Calculated properties

Task: estimate the vdW-DF3-opt2 result for SrLaCu2As2 [P-3m1, trigonal].
Answer: near-Fermi-level density of states (DOS, window half-width ≈ 0.2 eV) 0.341 states/eV per atom